DFT results

Task: estimate the DFT (PBEsol) result for Hf2O5Ti (Cmc21) (P = 4 GPa) (remark: doubtful: it relaxed to a cell whose proportions differ from the given one's by over 8%).
Answer: magnetization M 0.1 μB/atom

Q: What does SevenNet-l3i5 (machine-learned potential) give for ScNi6Zn (P-6m2)?
A: The C44 is 47.71 GPa, the ν_VRH is 0.369, the polycrystalline longitudinal sound velocity is 5.388 km/s, the isotropic aggregate VS is 2.457 km/s and the elastic Debye temperature θD is 360.1 K.